* bare Ru(0001) versus chlorinated monoclinic HfO2(-111), with 2.3 terminal Cl and 6.9 bridging Cl per nm², initial uptake of RuO4 with no inhibitor, precursor partial pressure 10 Pa: transition-state theory on rev-vdW-DF2//r2SCAN+rVV10 (no better than guessing on published processes) (remark: this method missed its lab check on sticking probabilities; first steps on ideal surfaces, not a film's selectivity; the limits are for a further step that takes 1 s or no time; this approach missed its lab check on selectivity; uptake on Ru(0001) may be too high) lower limit of log10 of the uptake rate on Ru(0001) over that on chlorinated HfO2 (150 °C) 15.5, lower limit of log10 of the uptake rate on Ru(0001) over that on chlorinated HfO2 (250 °C) 13.3, lower limit of log10 of the uptake rate on Ru(0001) over that on chlorinated HfO2 (350 °C) 11.8, upper limit of log10 of the uptake rate on Ru(0001) over that on chlorinated HfO2 (150 °C) 25.1, upper limit of log10 of the uptake rate on Ru(0001) over that on chlorinated HfO2 (250 °C) 23.4, upper limit of log10 of the uptake rate on Ru(0001) over that on chlorinated HfO2 (350 °C) 22.2